DFT results

A top Ga atom (originally bonded to 3 N and 3 F) carrying 3 hfac (the surface has 3 F fewer) on GaN(0001):F (3 F per 4 top Ga) (1.40 nm² cell) was studied in r2SCAN+rVV10 (remark: a state may be metastable; crowded by its periodic images; the polar slab has an unscreened field), where its Bader charge of the Ga atom equals 2.20 e, its total Bader charge of the ligands equals -2.12 e, its outward displacement of the Ga atom equals 2.72 Å, its length of the Ga atom's shortest bond to the surface equals 1.86 Å and its number of the Ga atom's remaining bonds to the surface equals 3.